First-principles data

Within PBEsol on r²SCAN geometries, Ta-site B in amorphous Ta₄N (mean over sites) (remark: not checked against measurements; a learned potential made the glass; sites were chosen for an easy hop of the host's atom) is found to have a barrier to hop into a neighbouring Ta vacancy of 1.05 eV.
La on Ta's site in amorphous Ta75Si25 (mean over sites) was studied in RPBE on r²SCAN geometries (remark: not checked against measurements; a learned potential made the glass; only 1 site gave a value; sites were chosen for an easy hop of the host's atom), where its barrier to hop into a neighbouring Ta vacancy equals 0.15 eV.
Within RPBE on r²SCAN geometries, Ta-site P in amorphous Ta₄₀W₃₅Si₂₅ (mean over sites) (remark: not checked against measurements; a learned potential made the glass; only 1 site gave a value; sites were chosen for an easy hop of the host's atom) is found to have a barrier to hop into a neighbouring Ta vacancy of 0.28 eV.
Ta-site Sb in amorphous Ru₃₇Ta₃₇N₂₆ (mean over sites) was studied in PBEsol on r²SCAN geometries (remark: not checked against measurements; a learned potential made the glass; some hops end in hardly any well; only 2 sites gave a value; sites were chosen for an easy hop of the host's atom), where its barrier to hop into a neighbouring Ta vacancy equals 0.80 eV.